Crystal  Symmetry  System  Functional  Remark  Result
BaCaCuBiO5  P4mm, No. 99  Cl-on-O substitution (4-fold site), 1/20 substitution  GGA-PBEsol  doubtful  substitution energy 1.63 eV
(010) Cu2HgSiSeTe3 surface  Cm, No. 8  12.8 Å thick film  OFR2  doubtful: the cells may differ in a second way, such as a distortion that only some of them made, so their differences needn't come from the stated change  ionization potential 5.14 eV
NaRhS2  P-3m1, No. 164  -  r²SCAN  -  elastic constant C44 32.41 GPa; Poisson's ratio (Hill average) 0.268; longitudinal speed of sound in a polycrystal 5.424 km/s; transverse speed of sound in a polycrystal 3.053 km/s; elastic Debye temperature 387.5 K
(010) Au8Ag3Al2 surface  Cmmm, No. 65  14.9 Å thick film  r2SCAN+SOC  doubtful: it includes the strain energy of another functional's geometry  surface energy 1.13 J/m²